Calculated properties

HSE06 on r2SCAN geometries predicts that a Ga atom (bonded to 5 O; to 4 O without the defect; 2.78 Å from the defect) at an O vacancy (charge +2; the missing O was bonded to 1 In, 1 Ga and 1 Zn; nearest metals Zn at 2.4 Å, In at 2.5 Å, Ga at 2.8 Å, Zn at 3.1 Å and Zn at 3.3 Å) in amorphous indium gallium zinc oxide with an atomic ratio of In:Ga:Zn = 1:3:2 (remark: such values missed their lab check; a learned potential made the glass) has a quadrupole interaction constant C_Q of the ⁷¹Ga nucleus of 34.4 MHz.
LAK on r2SCAN geometries predicts that a Ga atom (bonded to 5 O; 3.97 Å from the defect) at an O vacancy holding one H (charge -1; as H on metal; the missing O was bonded to 4 Ga; nearest metals Ga at 1.7 Å, Ga at 2.0 Å, Ga at 2.2 Å, Ga at 2.2 Å and Ga at 3.3 Å) in amorphous ternary oxide containing indium and gallium in a mole ratio of 1 to 2 (remark: such values missed their lab check; a learned potential made the glass; it may ionize in a larger cell; metals trap two of the electrons, and in HSE06 such forms are almost never as stable as charge +1) has a quadrupole interaction constant C_Q of the ⁷¹Ga nucleus of -27.2 MHz.
LAK on r2SCAN geometries predicts that a Ga atom (bonded to 4 O at 1.82 to 1.86 Å) in amorphous InGaZnO4 of low density (5.53 g/cm³) (defect-free, quenched sample 1) (remark: such values missed their lab check; a learned potential made the glass) has a quadrupole interaction constant C_Q of the ⁷¹Ga nucleus of 12.1 MHz.
HSE06 on r2SCAN geometries predicts that a Ga atom (bonded to 4 O at 1.85 to 1.89 Å) (the lower in coupling of 2 such) in amorphous In-Ga oxide (In:Ga = 1:5) (defect-free, quenched sample 2) (remark: such values missed their lab check; a learned potential made the glass) has a quadrupole interaction constant C_Q of the ⁷¹Ga nucleus of 12.4 MHz.
HSE06 on r2SCAN geometries gives a Ga atom (bonded to 4 O; 3.76 Å from the defect) at interstitial H (charge +1; as a hydroxyl; nearest metals Ga at 2.4 Å, In at 2.7 Å, In at 2.8 Å, Ga at 3.1 Å and Ga at 3.3 Å) in amorphous ternary oxide containing indium and gallium in a mole ratio of 1 to 1 (remark: such values missed their lab check; a learned potential made the glass) a quadrupole interaction constant C_Q of the ⁷¹Ga nucleus of 8.5 MHz.
HSE06 on r2SCAN geometries predicts that a Ga atom (neighbours O at 1.85, 1.92, 1.96, 2.04, 2.09 and 2.10 Å; nearest metal Ga at 2.82 Å; 3.77 Å from the defect) at an O vacancy (charge +2; the missing O was bonded to 3 Ga; nearest metals Ga at 1.9 Å, Ga at 2.1 Å, Ga at 2.3 Å, Ga at 3.0 Å and Ga at 3.1 Å) in amorphous Ga2O3 (remark: such values missed their lab check; a learned potential made the glass; includes a lasting rearrangement of the glass) has a quadrupole interaction constant C_Q of the ⁷¹Ga nucleus of -26.5 MHz and an electric-field-gradient (EFG) asymmetry η of 0.66.